According to AM05, cubic TeSe (F-43m) has a calculated band gap of 0.00 eV. As measured, Se0.5Te0.5 (alloy, P3121) has an optical gap of 0.75 eV (approximate, nominal composition, optical absorption).
According to MACE-MPA-0 (machine-learned potential), rhombohedral CaGeC2O6 (R-3) (remark: without LO-TO splitting) has a highest zone-center phonon frequency of 1368 cm-1.
At the HSE06 level, orthorhombic Ni5Si (nickel silicide) (Pmmn) (spin-polarized, FM) (remark: doubtful: it includes the strain energy of another functional's geometry) shows a formation energy of -0.28 eV/atom.
According to PBEsol, Nb4Co3Ni3Cu2 (Pm) (+0.8% biaxial strain in the (001) plane) has a density of states within about 0.4 eV of the Fermi level of 1.249 states/eV per atom, an energy relative to the unstrained cell of 2.068 meV/atom and a mean in-plane stress, positive in tension of 3.249 GPa.